## gas-phase electron-impact dissociative ionization PbOCl + e⁻ → O⁺ + PbCl + 2e⁻
B2GP-PLYP-D3(BJ)//ωB97X-D3(BJ) results
remark: not checked against measurements
E_th (thermochemical, 0 K): 16.22 eV

## clean Si(001)-2×1 (4-dimer supercell), reaction PH3(g) → PH2* + H* (dissociative adsorption) at the two atoms of one dimer (bare Si and bare Si), 1.18 nm² slab cell
r2SCAN+rVV10 results
remark: this method missed its lab check on barriers
E_a (relative to the adsorbed state): 0.71 eV
relative energy of the transition state (zero = separated reactants): -0.58 eV
backward reaction barrier: 1.81 eV